tetragonal GeTiW (space group I4mm); PBE+rVV10L; basal-plane ρλ 21.40 10⁻¹⁶ Ω m²; ρ × λ parallel to the c axis 15.28 10⁻¹⁶ Ω m²
RuIr (space group P4/mmm); GGA-PBEsol; basal-plane ρλ 3.866 10⁻¹⁶ Ω m²; ρ × λ parallel to the c axis 4.091 10⁻¹⁶ Ω m²
LaGa2 (space group P6/mmm); GGA-PBEsol; basal-plane ρλ 15.44 10⁻¹⁶ Ω m²; ρ × λ parallel to the c axis 20.73 10⁻¹⁶ Ω m²
B11 AgTi; GGA-PBEsol; basal-plane ρλ 16.45 10⁻¹⁶ Ω m²; ρ × λ parallel to the c axis 20.28 10⁻¹⁶ Ω m²